arsenic(II) sulfide (AsS) in Cmc2₁ | mBEEF | average DOS within approximately ±0.4 eV of the Fermi level: 0.403 states/eV per atom
ordered Ti₀.₇₅Zr₀.₂₅Ru in C2/m | PBEsol | average DOS within approximately ±0.4 eV of the Fermi level: 0.326 states/eV per atom | Voigt–Reuss–Hill shear modulus: 103.1 GPa | Young's modulus (Voigt–Reuss–Hill average): 267.8 GPa | Hill-averaged Poisson ratio: 0.298 | longitudinal acoustic velocity (polycrystalline average): 6.335 km s⁻¹ | isotropic aggregate VS: 3.397 km s⁻¹
SrCaAgMg in Pm | PBEsol | average DOS within approximately ±0.4 eV of the Fermi level: 0.756 states/eV per atom
MnRhAsO in Pmmn, parallel spins | GAM | average DOS within approximately ±0.4 eV of the Fermi level: 0.252 states/eV per atom | maximum spin magnetic moment on a single atom: 4.365 μ_B
PdFeOTe in Pmmn, UUDD spin arrangement | optB86b-vdW | average DOS within approximately ±0.4 eV of the Fermi level: 0.878 states/eV per atom | maximum spin magnetic moment on a single atom: 2.846 μ_B | total energy with respect to the ferromagnetically initialised state: 122.6 meV per Fe atom
Co₄AsP₃Se₄ in Cm, using the Co₄AsP₃S₄ cell parameters | PBEsol | average DOS within approximately ±0.4 eV of the Fermi level: 0.141 states/eV per atom
UIrSi₂ in Immm | PBEsol | average DOS within approximately ±0.4 eV of the Fermi level: 1.521 states/eV per atom | spin polarization around the Fermi energy: 62.91 % | maximum spin magnetic moment on a single atom: 1.656 μ_B
MgCdY6Si4 in P4/mmm, on the lattice of MgCdY6Al4 | MS-PBEl | average DOS within approximately ±0.4 eV of the Fermi level: 0.767 states/eV per atom